formula & space group & method & mean atoms-in-molecules (AIM) basin volume for Cd [Å3] & mean atoms-in-molecules (AIM) basin volume for In [Å3] & mean atoms-in-molecules (AIM) basin volume for Pu [Å3] & mean atoms-in-molecules (AIM) basin volume for Br [Å3] \\
\hline
CdInPuBr6 & P-31c, #163 & r²SCAN+U & 17.2 & 33.1 & 21.8 & 41.2 \\